Simulation summary

1. pristine Rh(111), surface Rh atom (bonded to 9 Rh, and to I of the adsorbate; 0.1 Å above the adsorbate-free surface's top heavy atom; one of 3 alike) beside reacted HI (split into I (on Rh) and H (on Rh)), coverage 1.01 per nm²: r2SCAN on r2SCAN+rVV10 geometries (remark: other products may be lower) ground-state Bader charge of Rh -0.04 e, QTAIM charge of Rh in the presence of the core hole, including the hole's charge -0.14 e
2. tantalum heminitride (P-31m), Rh diffusion by exchange with a vacancy, on Ta's site, paired with a vacancy of Ta: r2SCAN net Bader charge of the Rh atom in the transition state -0.81 e, transition-state rhodium magnetic moment 0 μ_B, transition-state relaxation volume -0.8 Å^3, nearest rhodium-nitrogen distance at the transition state 2.26 angstrom, nearest rhodium-tantalum distance at the transition state 2.56 angstrom
3. niobium diboride (P6/mmm), Rh diffusion by exchange with a vacancy, on Nb's site, paired with a vacancy of Nb: r2SCAN Bader charge of Rh in the lowest-energy configuration -0.02 e, μ(Rh) in the lowest-energy state 0 μ_B, relaxation volume in the lowest-energy state -3.9 Å^3, minimum Rh-B distance in the ground state 2.15 angstrom
4. interstitial Rh in amorphous Ge2As3Se5, charge +1, mean over cells' lowest sites: r2SCAN (remark: a learned potential made the glass; the guest binds to a flaw of the glass in some cells) Bader charge on the Rh atom -0.04 e, net magnetic moment (spin) 0.0 μ_B